Calculated properties

1. hydroxylated (101) face of α-cristobalite SiO2 with 4.9 OH nm⁻² present as single silanols, band of the Si-O stretch of O bonded to Hf and Si (mixed with the Hf-O stretch of O bonded to Hf and Si; one mode per cell) at the reacting site before the step O-HfBr3* + H2O → O-HfBr2(OH)* + HBr (earlier: HfBr4 binds at O-H and loses Br as HBr), 1.6 nm² surface cell: PBEsol (remark: not checked against measurements; rough, from few k-points) IR band intensity per simulation cell (sum over both field directions parallel to the surface) 240 km/mol